Calculated properties

PET-OMAD-S (machine-learned potential) run on MgHfZrIn [Pmmm, #47], 2/2 SL finished: bulk modulus B = 82 GPa
r2SCAN+SOC run on CaYS2 [P4/mmm, #123] (remark: doubtful: it includes the strain energy of another functional's geometry) finished: formation energy from the elements = -2.37 eV per atom
PBEsol run on Ca2MgBeSb2H2 [P3m1, #156], 1/1 SL finished: static dielectric constant ε0 = 19.8
PBEsol+D3(BJ) run on Al2Ga2N2PAs [Amm2, #38], 1/1 SL (remark: doubtful) finished: 193 nm refractive index = 2.130